First-principles data

r²SCAN gives an In atom (with a share of the trapped electrons; neighbours O at 2.15, 2.16, 2.21, 2.34 and 2.50 Å; nearest metal In at 3.04 Å; 3.4 Å from the defect) at an O vacancy holding one H (charge -1; as H on metal; the missing O was bonded to 1 In, 1 Ga and 1 Zn; nearest metals Ga at 1.8 Å, Zn at 2.1 Å, In at 2.3 Å, Zn at 2.9 Å and Zn at 3.2 Å) in amorphous InGaZnO₄ with a low mass density of 5.24 g cm⁻³ (remark: not checked against measurements; a learned potential made the glass; it may ionize in a larger cell; metals trap two of the electrons, and in HSE06 such forms are almost never as stable as charge +1; without the cell's charged background, about 0.2 eV higher per unit of positive charge; with the core hole its sign may differ) an initial-state In 1s binding-energy shift (relative to its element's mean in the defect-free film) of 0.17 eV and an initial-state In 1s binding-energy shift (relative to the same atom without the defect) of -0.03 eV.